DFT-r2SCAN gives Ca$_{2}$CoC (No. 122) a unit-cell parameter a of 9.902 Å and a cell parameter along the c axis of 3.585 Å.